A C atom (bonded to 2 O and C) of intact adsorbed tBuCOOH on OH-terminated m-ZrO₂(1̄11) (4.5 bridging OH nm⁻²) (θ = 0.75 nm⁻²) was studied in PBEsol ΔSCF on r2SCAN+rVV10 geometries (remark: its lab check passed, but had no case like this; at best metastable, as a reacted form is lower; less sure, as electrons probably drifted into a level that the hole pulls down), where its core-level C 1s binding energy (from the vacuum level of the adsorbate-free surface, calibrated to one measured line) equals 293.58 eV.
A C atom (in C2H5Zn; bonded to 3 H and C) of reacted ZnEt2 (split into C2H6OZn (with OH from the slab, on O) and C2H5 (on Ge)) on Ge(100)-2×1 surface saturated with H–Ge–Ge–OH dimers, all oriented the same way within a row (θ = 0.78 nm⁻²) was studied in r2SCAN ΔSCF on r2SCAN+rVV10 geometries (remark: its lab check passed, but had no case like this; other products may be lower), where its core-level C 1s binding energy (from the vacuum level of the adsorbate-free surface, calibrated to one measured line) equals 289.06 eV.